Computed values

formula	space group	case	functional	remark	ε(0/−) − Ev [eV]	Ec − ε(0/−) [eV]
Bi6MgO16S2	C2, no. 5	Pb on the Bi site, site 4c at 0.15 0.51 0.65	r2SCAN with HSE06 band edges	further charges may be stable	0.96	3.34